First-principles data

| crystal | symmetry | system | theory | remark | result | experiment |
|---|---|---|---|---|---|---|
| Al$_4$NiSr | Cmcm, no. 63 | - | DFT-r2SCAN | - | net magnetic moment μ 0.0 μB per atom | - |
| Nb$_3$Sb$_2$Te$_5$ | Pm-3m, no. 221 | - | r2SCANh | - | E$_f$ -0.5 eV atom⁻¹ | - |
| MgLi$_6$Cl$_8$ Suzuki phase | - | - | DFT-HSE06 | - | calculated E$_g$ (direct) 7.58 eV | - |
| Mo$_2$MgO$_4$ | Fd-3m, no. 227 | - | DFT-HSE06 | - | maximum local magnetic moment 1.58 μB; volume magnetization μ$_{0M}$ 0.00 T | - |
| Al$_{31}$SbN$_{32}$ | P-43m, no. 215 | - | DFT-r2SCAN | - | calculated E$_g$ 0.5 eV | - |
| cubic ZrP$_2$O$_7$ | Pa-3, no. 205 | - | DFT-r2SCAN | - | E$_f$ -2.8 eV atom⁻¹ | - |
| Zn$_2$Ru$_2$B | Cmcm, no. 63 | - | DFT-r2SCAN | - | ΔE for the lowest-energy site swap of two unlike atoms 0.25 eV | - |
| CdSnBiAs | R3m | - | r2SCAN+rVV10 | - | density 6.48 g cm⁻³; energy above the convex hull of competing phases 195 meV/atom; atomization energy per atom 2.50 eV atom⁻¹; electronic DOS g(E$_F$) 0.33 per eV per atom | - |
| Co$_2$Fe$_2$Ge | R-3m, no. 166 | - | DFT-r2SCAN | - | maximum local magnetic moment 3.02 μB; volume magnetization μ$_{0M}$ 1.65 T; absolute spin polarisation at the Fermi level 23 %; energy of the lowest non-ferromagnetic order relative to the ferromagnetic state 121 meV per magnetic atom | - |
| iridarsenite (IrAs$_2$) | - | - | DFT-HSE06 | - | calculated E$_g$ 1.3 eV | optical gap 1.0 eV (arsenopyrite type, powder, 298 K, approximate value, diffuse reflectance) |
| Ba5Zn6 | Cmmm | - | DFT-r2SCAN | - | volume 33 Å³ per atom | - |
| (213)-oriented SnAlAgTe$_4$ surface | I-4, no. 82 | - | r2SCAN+rVV10 | may be polar | E$_{surf}$ 0.5 J/m^2 | - |
| Pt$_2$LaSrP$_2$ | P6$_3$/mmc, no. 194 | - | DFT-r2SCAN | - | density 8.69 g cm⁻³; energy above the convex hull of competing phases -3 meV/atom; atomization energy per atom 5.39 eV atom⁻¹; electronic DOS g(E$_F$) 0.21 per eV per atom | - |
| MoV$_7$Bi$_8$O$_{32}$ | C2, no. 5 | - | DFT-r2SCAN | - | B$_0$ 91 GPa | - |
| In$_2$Pt$_3$Ba | P6/mmm, no. 191 | - | DFT-r2SCAN | - | E$_f$ -0.7 eV atom⁻¹ | - |
| Mn$_8$CuY$_7$Te$_8$O$_{48}$ | P1, no. 1 | - | r2SCAN+U | - | shear modulus G 62 GPa; Young's modulus E 163 GPa | - |
| AlRb$_3$O$_3$ | C2/m, no. 12 | - | DFT-r2SCAN | - | shear modulus G 14 GPa; Young's modulus E 37 GPa | - |
| two-layer pseudowollastonite (CaSiO$_3$) | - | (10-1) surface | r2SCAN+rVV10 | - | electron affinity E$_{ea}$ calculated with a semilocal XC functional 2.40 eV; semilocal ionisation potential IP = E$_{vac}$ − E$_V$ 7.78 eV | - |
| Pb8Zr5Ti3O24 | Pm | Li on Pb's site | the study of a defect (r2SCAN, against HSE06's band edges) | - | defect formation energy at mid-gap under the most favorable growth conditions 0.47 eV | - |
| Ba$_6$Ga$_2$O$_{10}$ | I4/m, no. 87 | carriers: electrons | DFT-HSE06 | - | minimum direct CB1–CB2 splitting near the CBM (HSE06, up to 5 eV) 1.69 eV | - |
| (100)-oriented AuGeAs surface | C2, no. 5 | - | the study of adsorption in HSE06 (starting from r2SCAN+rVV10's structures) | - | HSE06 adsorption energy of O 1.28 eV; HSE06 adsorption energy of S 0.07 eV; HSE06 adsorption energy difference ΔE_O* − ΔE_S* 1.21 eV | - |
| (10-13)-oriented wurtzite GaP surface | P6$_3$mc, no. 186 | - | DFT-r2SCAN | - | E$_{surf}$ 1.0 J/m^2 | GaP (F-43m): surface energy 2.6 J/m² (single crystal, (100) face, indentation bend fracture) |
| LaBi3Te6 | R3m | - | DFT-r2SCAN | - | net magnetic moment μ 0.0 μB per atom | - |
| Ru2Be2Al | P4/mbm | - | DFT-r2SCAN | - | B$_0$ 217 GPa | - |